First-principles data

- CrNiP (Pnma), (001) surface, 10.0 Å film: DFT-r2SCAN (remark: not the ground state) electronic density of states near the Fermi level (within about 0.2 eV) 0.362 states/eV per atom, spin polarization around the Fermi energy 49.56 %, largest local magnetic moment (spin contribution) 3.511 μ_B
- ordered Ni2Ge0.5Si0.5 (#31), (100)-oriented surface, 7.5 Å film: BLYP electronic density of states near the Fermi level (within about 0.2 eV) 0.655 states/eV per atom
- Sn3Si6C (#44), (010)-oriented surface, 5.9 Å film: r²SCAN+D3(BJ) electronic density of states near the Fermi level (within about 0.2 eV) 0.285 states/eV per atom
- CoPt2Ge4 (#12), (010)-oriented surface, 8.3 Å film: DFT (LDA) electronic density of states near the Fermi level (within about 0.2 eV) 0.524 states/eV per atom
- PdGa3Sn (#11), (010)-oriented surface, 5.8 Å film: DFT (LDA) (remark: doubtful) electronic density of states near the Fermi level (within about 0.2 eV) 0.412 states/eV per atom
- Sc2BiO (#129), (001)-oriented surface, 8.3 Å film: DFT-PBEsol electronic density of states near the Fermi level (within about 0.2 eV) 0.755 states/eV per atom
- Sc3Ru2IrAl3 (#189), (10-10)-oriented surface, 11.7 Å film: N12 electronic density of states near the Fermi level (within about 0.2 eV) 0.488 states/eV per atom
- BaCaZn (#12), (010)-oriented surface, 8.8 Å film: r²SCAN+SOC electronic density of states near the Fermi level (within about 0.2 eV) 1.028 states/eV per atom
- ZrAu2, (100) film, about 7 Å thick: DFT-PBEsol electronic density of states near the Fermi level (within about 0.2 eV) 0.830 states/eV per atom
- HfZrSn (#189): HISS electronic density of states near the Fermi level (within about 0.2 eV) 0.375 states/eV per atom
- NbPdSi (#62), (110)-oriented surface, 8.1 Å film: DFT-PBEsol electronic density of states near the Fermi level (within about 0.2 eV) 0.703 states/eV per atom
- SrPd2InSi (#129): DFT-PBEsol electronic density of states near the Fermi level (within about 0.2 eV) 0.561 states/eV per atom